Calculated properties

Compound  Symmetry  Theory  Result
orthorhombic CsFeCrO$_{4}$  No. 33  r2SCAN+U  largest local moment 3.66 μ_B; saturation magnetic polarisation J$_{s}$ 0.27 T; energy gain of the FM state over the most stable alternative spin configuration -180 meV per magnetic atom
KNi2F6  Fm-3m  r2SCAN+U  largest local moment 1.48 μ_B; saturation magnetic polarisation J$_{s}$ 0.30 T; absolute spin polarisation at the Fermi level 100 %
MnFe3Ge2  P-62m  r²SCAN  largest local moment 3.38 μ_B; saturation magnetic polarisation J$_{s}$ 1.47 T; absolute spin polarisation at the Fermi level 3 %; energy gain of the FM state over the most stable alternative spin configuration 101.5 meV per magnetic atom
orthorhombic Fe$_{2}$Se$_{5}$  No. 35  r²SCAN  largest local moment 3.20 μ_B; saturation magnetic polarisation J$_{s}$ 0.00 T; absolute spin polarisation at the Fermi level 0.0 %; energy gain of the FM state over the most stable alternative spin configuration -444 meV per magnetic atom